Simulation summary

## ScRu2B3 in Cmcm
r²SCAN results
shear modulus: 156 GPa
Young's modulus: 390 GPa